Calculated properties

crystal; symmetry; case; functional; remark; result
alpha-quartz SiO2; P3221; P on Si's site next to Zr on Si's site, charge 0, spin 1/2, about C1 symmetry, nucleus: Si with 4 O at 1.60 to 1.63 Å, 3.0 Å from the atom with the most spin; HSE06; "this charge is never the stable one; the isotropic part lacks core polarization"; "principal ²⁹Si hyperfine value (smallest in size) -6.52 MHz; principal ²⁹Si hyperfine value (middle in size) -6.98 MHz; principal ²⁹Si hyperfine value (largest in size) -8.67 MHz"
SiO2 on Si(001) (model 2); -; "Si atom (bonded to 4 O at 1.62 to 1.65 Å; 3.9 Å from the defect's centre; 2.3 Å into the amorphous SiO2 from the other interface) at interstitial H (charge +1; 5.4 Å into the amorphous SiO2 from the interface) in a stack"; r²SCAN ΔSCF on HSE06 geometries; "atoms' shifts narrowly missed their lab check; one small model of the interface; the frozen core made Si's shifts 12% too large in test molecules; includes this model's interface dipole"; core-level Si 2p binding-energy shift (relative to the mean line inside the Si without the defect) 5.12 eV
amorphous oxide of In and Ga in the atomic ratio 2:1; -; "Ga atom (bonded to 5 O; 2.78 Å from the defect) at interstitial H (charge -1; as a hydroxyl; nearest metals In at 2.6 Å, In at 2.6 Å, In at 2.6 Å, Ga at 2.8 Å and In at 2.9 Å)"; r2SCAN; "not checked against measurements; a learned potential made the glass; it may ionize in a larger cell; metals trap two of the electrons, and in HSE06 such forms are almost never as stable as charge +1; without the cell's charged background, about 0.2 eV higher per unit of positive charge; with the core hole its sign may differ"; "initial-state Ga 1s binding-energy shift (relative to its element's mean in the defect-free film) -0.35 eV; initial-state Ga 1s binding-energy shift (relative to the same atom without the defect) -0.48 eV"
Rh(hfac)(CO)2 adsorbed on Rh(211) precovered with 5.6 CH3 per nm²; -; 1.78 nm² cell, hfac: hexafluoroacetylacetonate; rev-vdW-DF2; this method missed its lab check on clean surfaces; "adsorption energy (negative if bound) -1.87 eV; change in adsorption energy from the clean surface (positive if weaker) 2.02 eV"
SiH(NMe2)3 adsorbed on hydroxylated bixbyite In2O3(111), with 3.4 bridging OH per nm²; -; adsorbed as the whole molecule, 0.56 per square nanometre; rev-vdW-DF2//r²SCAN+rVV10; "not checked against measurements; at best metastable, as a reacted form is lower in r2SCAN+rVV10"; adsorption energy (negative if bound) -1.06 eV
zinc-blende GaAs; F-43m; interstitial C, net spin 2 μB at charge 0 and 1 μB at charge -1; r2SCAN; "the spin is unsure; one vibration describes it poorly; such barriers missed their lab check, and real ones can be far lower"; "classical capture barrier from the configuration-coordinate curves (electron capture at charge 0) 0.07 eV; Marcus capture barrier (electron capture at charge 0) 0.05 eV"
4H-SiC(0001), with one OH on each top Si atom; -; ordered monolayer of the aminosilane C10H17NSi (O-H* + R-SiMe2(NMe2) → O-SiMe2R* + HNMe2, R = phenyl), 2.44 molecules per nm², 1 per cell; rev-vdW-DF2; "this kind of calculation missed its lab check; on the hexagonally stacked one of this polytype's two terraces; such tilts were far too large"; tilt of the tails from the surface normal 45 degrees
wurtzite ZnO; P63mc; Cu on Zn's site next to S on O's site, charge +2, spin 1/2, about C1 symmetry, nucleus: S with 1 O at 1.65 Å, 1 Cu at 2.18 Å and 2 Zn at 2.38 to 2.41 Å, part of the defect, 2.18 Å from the atom with the most spin; DD-PBE0 on HSE06 geometries; -; "quadrupole coupling eQVzz/h of ³³S -45.8 MHz; net spin on the atom (in its Voronoi cell) 0.189 electrons"
heavily germanium-doped BAs (F-43m, 2.3×10²¹ dopant atoms/cm³ on 6.25% of the boron sites); -; without spin-orbit coupling, periodic arrangement of neutral dopant atoms, undoped bulk r2SCAN cell dimensions; LAK on r²SCAN geometries; the same calculation in HSE06 missed its lab check; theoretical change in the band gap on doping (between the host-like band edges) -0.165 eV
GaF3 (01-12) facet at its site of sixfold coordination; -; reaction Ga(HCOO)* + 2 F* → Ga vacancy + GaF2(HCOO)(g) at a top Ga atom (originally bonded to 6 F), cell area 2.01 nm²; r²SCAN+rVV10; "not checked against measurements; a state may be metastable"; desorption energy of the etch product 5.34 eV
ordered Hf0.5Zr0.5O2; Pc; magnesium–hydrogen complex (Mg(Hf)–H(i)), total magnetic moment 1 μB for q = 0 and 0 μB for q = -1, metastable configuration at q = -1; HSE06; one charge is never the lowest (negative U); "mass-weighted displacement ΔQ between the charge states (0/-1) 2.76 amu^½ Å; largest displacement of an atom between the charge states (0/-1) 0.18 Å"
lattice diffusion of Co in fcc Ir; -; -; r2SCAN; this method missed its lab check; "energy of the substitutional Co above the most stable state of Co there 0.00 eV; energy of the pair of substitutional Co and a vacancy on Ir sites above the most stable state of Co there 1.66 eV"
amorphous GeS2 network; -; reaction Ge-S + H2 → Ge-H + H-S of one molecule with one Ge-S bond, for cleavage of one 2.33 Å bond selected for a low transition-state energy, where the attacked Ge has 4 S neighbors and the departing S has 3 Ge neighbors, with angles of 76° and 81° to the bond at that S; PBE0-D3(BJ) on r²SCAN+rVV10 geometries; "barely checked against measurements; a learned potential made the glass; probably about 0.2 eV too low, to judge by coupled cluster on molecules; a higher saddle may lie on the way"; "transition-state energy (relative to the free gas and the empty glass) 0.56 eV; activation barrier (from the molecule's lowest state beside the bond) 0.64 eV"
unmodified nickel (111); -; ordered monolayer of the sulfonic acid C12H26O3S (R-SO3H → RSO3* + ½ H2, R = dodecyl), 3.85 molecules/nm², 1 per cell; r²SCAN+rVV10 on rev-vdW-DF2 geometries; "this kind of calculation missed its lab check; such changes were mostly too negative"; change in work function on coating -0.29 eV
zircon-type ZrSiO4; -; fluorine–vacancy complex (F(O)–V(O)), charge 0, spin 1/2, about Cs symmetry, nucleus: Zr with 7 O at 2.08 to 2.29 Å and 1 F at 2.09 Å, 4.37 Å from the atom with the most spin; r²SCAN on HSE06 geometries; "hardly checked against measurements for such a metal; this charge is never the stable one; the orbital term is left out, and may be large; the isotropic part lacks core polarization; in a test radical the isotropic part was over 25% off the all-electron value"; axial ⁹¹Zr hyperfine coupling b (A∥ = a + 2b) -1.13 MHz
antipolar orthorhombic (Pbca) HfO2 with Y on 3.12% of the cation sites and P on 3.12% of the cation sites; -; stress-free, one quasi-random Hf30YPO64 cell; r²SCAN+rVV10; -; volume per cation site 33.22 Å³
Si(100)-(2×1):H with H–Si–Si–H dimers; -; "C atom (in C4H10O2Sb; bonded to 2 H, O and C; one of 2 alike) of the adsorbed product of the step Si-H* + Sb(OEt)3 → Si-Sb(OEt)2* + EtOH, coverage 0.85 × 10¹⁴ cm⁻²"; r²SCAN ΔSCF on r²SCAN+rVV10 geometries; "its lab check passed, but had no case like this; the product may have lower forms; less sure, as electrons probably drifted into a level that the hole pulls down"; core-level C 1s binding energy (from the vacuum level of the adsorbate-free surface, calibrated to one measured line) 290.53 eV
CH3C(O)CC(CH3)O adsorbed on Co/Si-terminated CoSi2(110); -; -; rev-vdW-DF2; the surface itself rearranges; "shortest bond from adsorbate O to surface Si 1.69 Å; shortest bond from adsorbate C to surface Co 1.97 Å; shortest bond from adsorbate C to surface Si 1.92 Å; longest C-C bond length within the adsorbate 1.52 Å; longest C-O bond length within the adsorbate 1.45 Å"
amorphous form of InGaZnO4; -; "O atom (bonded to 1 In, 1 Ga and 2 Zn; 3.34 Å from the defect) at interstitial H (charge +1; as a hydroxyl; nearest metals In at 2.5 Å, Zn at 2.5 Å, Zn at 2.5 Å, Ga at 2.8 Å and Zn at 3.1 Å)"; r2SCAN; "not checked against measurements; a learned potential made the glass; without the cell's charged background, about 0.2 eV higher per unit of positive charge; with the core hole its sign may differ"; "initial-state O 1s binding-energy shift (relative to its element's mean in the defect-free film) 0.71 eV; initial-state O 1s binding-energy shift (relative to the same atom without the defect) 0.13 eV"
hydroxylated monoclinic HfO2(-111) slab carrying 2.3 bridging and 2.3 terminal OH groups per square nanometer; -; "band of the Hf-O stretch of OH bonded to two Hf (mixed with the bend of OH bonded to two Hf; one mode per cell) at the reacting site after the step O-H* + O-Hf(OH)3* → (O)2Hf(OH)2* + H2O (earlier: HfCl4 binds at O-H and loses Cl as HCl, then H2O replaces the grafted group's Cl with OH, releasing HCl (three times)), simulation cell of 1.3 nm²"; PBEsol; the product may have lower forms; mean length of the stretching bonds 2.033 Å
zinc-blende gallium phosphide; F-43m; silver substitutional on gallium, lowest-energy configuration for each charge state; r2SCAN; not checked against measurements; "relaxation volume (charge -1, Fermi level at the valence band top) 4.0 Å³; relaxation volume (charge -1, Fermi level at the conduction band bottom) 7.0 Å³; slope of the formation energy with tensile biaxial strain in the (001) plane (charge -1, Fermi level at the valence band top) -25 meV/%; slope of the formation energy with tensile strain under uniaxial stress along [110] (charge -1, Fermi level at the valence band top, minimum over orientations) -12 meV/%; slope of the formation energy with tensile strain under uniaxial stress along [110] (charge -1, Fermi level at the valence band top, maximum over orientations) -12 meV/%"
acid hydrolysis by H3O⁺ of the Si–H bond of the silicon model cluster Si(SiH3)F2–H in water; -; associative attack at 1 molar etchant, with 3 more water molecules included explicitly; PBE0-D3(BJ)/SMD//B3LYP-D4; "this method missed its lab check; no saddle was found, so a constrained structure stands in for it; probably too high, as the hydronium must stay beside the bond"; Gibbs energy of the first transition state relative to the separated reactants (Si-O forms, 25 °C) 53.4 kJ/mol
Te_Cu at the fcc Cu Σ9 (221)[1-10] symmetric tilt grain boundary; -; Te at one atom per 0.39 nm² of GB, loading along the GB normal at 0 K, no Poisson relaxation, 80-site bicrystal cell, narrowest dimension 5.1 Å, GB separation 12 Å, strain from clean bicrystal length L0, σ > 0 in tension; PBEsol; "not fully relaxed; a rearranged structure's, as it has already given way in part"; "normal stress (at 17.25% strain) 7.4 GPa; normal stress (at 18% strain) 6.4 GPa; normal stress (at 21% strain) 7.8 GPa; normal stress (at 24% strain) 7.4 GPa"
ZrO2 in space group Pca2₁ (No. 29); -; (011) film, -3% epitaxial strain; r²SCAN+rVV10; -; mean polar displacement of the anions from their fluorite sites 0.304 Å